Calculated properties

* Sc3InGa2N6 in Cm, +1.5% biaxial strain in the (001) plane: DFT (PBEsol) cell volume per atom 11.0 A^3/atom
* CoPd<sub>2</sub>NiGe<sub>4</sub> in Pm, No. 6, (001) in-plane biaxial strain of +2%: DFT (PBEsol) unit cell dimension a 5.671 angstrom, cell parameter along the b axis 3.492 angstrom, unit cell dimension c 5.922 angstrom, mass per unit volume 8.793 g/cm³, average nearest-neighbor distance 2.403 angstrom, shortest center-to-vertex distance in the Co coordination polyhedron 2.388 angstrom